When Mg2NiI6 (magnesium nickel iodide) [P-31m] is calculated with HSE06, the calculated least direct gap is 2.90 eV and the calculated band gap with spin-orbit coupling is 2.55 eV.

When beta-CaB2H8 [P42/m] is calculated with HSE06, the calculated least direct gap is 6.75 eV and the calculated band gap with spin-orbit coupling is 6.58 eV.

We ran r2SCAN on KLiBe2F6 [C2/c] and found that its calculated least direct gap is 8.67 eV.

When Ac3Al2TiO9 (actinium aluminum titanium oxide) [C2/m] is calculated with HSE06, the calculated least direct gap is 2.34 eV and the calculated band gap with spin-orbit coupling is 2.23 eV.

When CeHgI6 (cerium mercury iodide) [P-31m] is calculated with r²SCAN+rVV10, the calculated least direct gap is 0.79 eV and the calculated band gap with spin-orbit coupling is 0.65 eV.

We ran r²SCAN+rVV10 on Cu2O7Se2 [Pba2] and found that its calculated least direct gap is 0.64 eV.

We ran HSE06 on NASICON-type Li3In2P3O12 [R-3] and found that its calculated least direct gap is 5.96 eV and its calculated band gap with spin-orbit coupling is 5.92 eV.

We ran HSE06 on Na3Cr3SnS8 (sodium chromium tin sulfide) [R-3m] and found that its calculated least direct gap is 2.08 eV and its calculated band gap with spin-orbit coupling is 2.08 eV.

We ran HSE06 on GdCsTeSe [P63mc] and found that its calculated least direct gap is 2.07 eV and its calculated band gap with spin-orbit coupling is 1.85 eV.

We ran r2SCAN on MgNb2Co3Sb3 (magnesium niobium cobalt antimonide) [Cc] and found that its calculated least direct gap is 1.13 eV and its calculated band gap with spin-orbit coupling is 1.10 eV.

We ran HSE06 on SmCuW2O8 (samarium copper tungsten oxide) [P-1] (remark: 4f levels left out) and found that its calculated least direct gap is 2.62 eV, its calculated band gap with spin-orbit coupling is 2.54 eV and its calculated least direct gap with spin-orbit coupling is 2.56 eV.

We ran HSE06 on LiHgPO4 [I-4] and found that its calculated least direct gap is 4.46 eV, its calculated band gap with spin-orbit coupling is 3.67 eV and its calculated least direct gap with spin-orbit coupling is 4.44 eV.

When C21H28N2O6 [P1] is calculated with HSE06, the calculated least direct gap is 3.51 eV and the calculated band gap with spin-orbit coupling is 3.44 eV.

When Mn2AsPO7 [Cm] is calculated with r²SCAN+U, the calculated least direct gap is 3.22 eV.

When NaGaCr2O8 (sodium gallium chromium oxide) [C2/m] is calculated with HSE06, the calculated least direct gap is 3.68 eV and the calculated band gap with spin-orbit coupling is 3.61 eV.

When Ca2GdBiO6 (calcium gadolinium bismuth oxide) [R3] is calculated with r2SCAN, the calculated least direct gap is 2.65 eV and the calculated band gap with spin-orbit coupling is 2.49 eV.

When LuBiCd2O6 (lutetium bismuth cadmium oxide) [R-3] is calculated with HSE06, the calculated least direct gap is 2.52 eV, the calculated band gap with spin-orbit coupling is 2.53 eV and the calculated least direct gap with spin-orbit coupling is 2.53 eV.

When ScCo2SbO6 [R3] is calculated with HSE06, the calculated least direct gap is 3.70 eV and the calculated band gap with spin-orbit coupling is 3.65 eV.

We ran HSE06 on alpha-BeI2 [Ibam] and found that its calculated least direct gap is 4.98 eV, its calculated band gap with spin-orbit coupling is 4.39 eV and its calculated least direct gap with spin-orbit coupling is 4.60 eV.

When PaPuS4 [P4/mmm] is calculated with HSE06, the calculated least direct gap is 1.15 eV.

When CaSr2BN3 [P4/mmm] is calculated with HSE06, the calculated least direct gap is 1.71 eV and the calculated band gap with spin-orbit coupling is 1.68 eV.

We ran HSE06 on CdNiRhF6 (cadmium nickel rhodium fluoride) [P-31c] and found that its calculated least direct gap is 2.79 eV.

When Cs2RbTiBr6 (cesium rubidium titanium bromide) [Pmmn] is calculated with HSE06, the calculated least direct gap is 2.55 eV.

When Cs2GaTiCl6 (cesium gallium titanium chloride) [Immm] is calculated with HSE06, the calculated least direct gap is 2.78 eV.